Computed values

We ran r²SCAN with hybrid band edges on the a-Al0.5Sc0.5O0.91N0.39/4H-SiC interface (remark: a learned potential made the glass; this method failed a lab check: barrier for electrons) and found that its electron barrier is 0.725 eV.

We ran r²SCAN+rVV10 with HSE06 band edges on Fm-3m Al(110)/P63/m Si3N4(10-10), coincidence cell 3 (remark: this method failed a lab check: a barrier's change between two metals on one substrate) and found that its electron barrier is 2.65 eV and its hole barrier is 3.14 eV.

When Pnma TiSi(001) on I-42d ZnSnSb2(101) is calculated with r²SCAN+rVV10 with HSE06 band edges (remark: this method failed a lab check: a barrier's change between two metals on one substrate), the electron barrier is 0.312 eV and the hole barrier is 0.0505 eV.

When I4/mmm In(110)/I222 Ag2BaSnS4(001) is calculated with r²SCAN+rVV10 with HSE06 band edges (remark: this method failed a lab check: a barrier's change between two metals on one substrate), the electron barrier is 0.558 eV and the hole barrier is 0.763 eV.

When P63/mmc Zr(0001)/Ia-3 Lu2O3(110) is calculated with r²SCAN+rVV10 with HSE06 band edges (remark: this method failed a lab check: a barrier's change between two metals on one substrate), the electron barrier is 1.18 eV and the hole barrier is 4.54 eV.

When Fd-3m TiW(100) [bcc (100)]/P4/mbm KAlF4(001) is calculated with r²SCAN+rVV10 with HSE06 band edges (remark: this method failed a lab check: a barrier's change between two metals on one substrate), the electron barrier is 4.50 eV and the hole barrier is 5.20 eV.

When Fm-3m Cu(111) on Pmmm KAuO2(011) is calculated with r²SCAN+rVV10 with HSE06 band edges (remark: this method failed a lab check: a barrier's change between two metals on one substrate), the electron barrier is 0.912 eV and the hole barrier is 1.99 eV.

We ran r²SCAN+rVV10 with HSE06 band edges on Pm-3m TmIn3(111)/P63/mmc BN(0001) (remark: this method failed a lab check: a barrier's change between two metals on one substrate; 4f levels left out) and found that its electron barrier is 2.43 eV and its hole barrier is 3.08 eV.

We ran r²SCAN with hybrid band edges on the a-La0.6Ca0.4O1.3/4H-SiC interface (remark: a learned potential made the glass; this method failed a lab check: barrier for electrons) and found that its electron barrier is -0.435 eV.

We ran r²SCAN+rVV10 with HSE06 band edges on I4/mcm Ta5Si3(110) on F-43m InAs(110) (remark: this method failed a lab check: a barrier's change between two metals on one substrate) and found that its electron barrier is -0.478 eV and its hole barrier is 0.769 eV.

When P63/mmc TaS2(0001)/Fd-3m ZnGa2O4(111) is calculated with r²SCAN+rVV10 with HSE06 band edges (remark: this method failed a lab check: a barrier's change between two metals on one substrate), the electron barrier is 3.45 eV and the hole barrier is 0.972 eV.

We ran r²SCAN+rVV10 with HSE06 band edges on P213 CoSi(110)/I-42d ZnSiAs2(110) (remark: this method failed a lab check: a barrier's change between two metals on one substrate) and found that its electron barrier is 0.931 eV and its hole barrier is 0.763 eV.

When the GeSe monolayer/Ir(110) interface is calculated with r²SCAN+rVV10 with HSE06 band edges (remark: the sheet didn't stay whole; this method failed a lab check: a barrier's change between two contacts, against spectra), the electron barrier is 1.09 eV and the hole barrier is 0.778 eV.

When I4/mcm Co2B(101) on R-3m SrZrN2(10-14) is calculated with r²SCAN+rVV10 with HSE06 band edges (remark: this method failed a lab check: a barrier's change between two metals on one substrate), the electron barrier is 0.0706 eV and the hole barrier is 1.08 eV.

When P4/nmm HfSiS(001) on Fm-3m RbCl(100), fit 2 is calculated with r²SCAN+rVV10 with HSE06 band edges (remark: this method failed a lab check: a barrier's change between two metals on one substrate), the electron barrier is 3.88 eV and the hole barrier is 2.41 eV.

When P-421c Pd4S(001)/I-4 ZnGa2S4(100) is calculated with r²SCAN+rVV10 with HSE06 band edges (remark: this method failed a lab check: a barrier's change between two metals on one substrate), the electron barrier is 1.96 eV and the hole barrier is 1.61 eV.

We ran r²SCAN+rVV10 with HSE06 band edges on Cmcm ZrSi2(010)/P2/c ScTaO4(110) (remark: this method failed a lab check: a barrier's change between two metals on one substrate) and found that its electron barrier is 1.17 eV and its hole barrier is 4.62 eV.

We ran r²SCAN+rVV10 with HSE06 band edges on P63/mmc Ta2AlC(0001)/F-43m BAs(110) (remark: this method failed a lab check: a barrier's change between two metals on one substrate) and found that its electron barrier is 1.12 eV and its hole barrier is 0.632 eV.

We ran r²SCAN+rVV10 with HSE06 band edges on Fm-3m Al(111)/P2/c InTaO4(110) (remark: this method failed a lab check: a barrier's change between two metals on one substrate) and found that its electron barrier is 0.745 eV and its hole barrier is 4.61 eV.

We ran r²SCAN with HSE06 band edges on the GaAs(110)–NiGa interface (remark: this method failed a lab check: a barrier's change between two contacts on one III–V crystal; this method failed a lab check: a barrier's change between two nitrides or other such compounds on Si or Ge) and found that its electron barrier is 0.627 eV and its hole barrier is 0.598 eV.

We ran r²SCAN+rVV10 with HSE06 band edges on Pmmn CuTe(001)/C2/m Ga2O3(100) (remark: this method failed a lab check: a barrier's change between two metals on one substrate) and found that its electron barrier is 0.643 eV and its hole barrier is 3.52 eV.

We ran r²SCAN+rVV10 with HSE06 band edges on I41md NbP(001)/P3221 SiO2(01-11) (remark: this method failed a lab check: a barrier's change between two metals on one substrate) and found that its electron barrier is 2.53 eV and its hole barrier is 5.34 eV.

When Fm-3m Cu(111)/P6322 BaAl2O4(0001) is calculated with r²SCAN+rVV10 with HSE06 band edges (remark: this method failed a lab check: a barrier's change between two metals on one substrate), the electron barrier is 2.21 eV and the hole barrier is 3.42 eV.

We ran r²SCAN+rVV10 with HSE06 band edges on Pm-3m HfRu(100)/Pmn21 AgCu2PS4(110) (remark: this method failed a lab check: a barrier's change between two metals on one substrate) and found that its electron barrier is 1.50 eV and its hole barrier is 0.999 eV.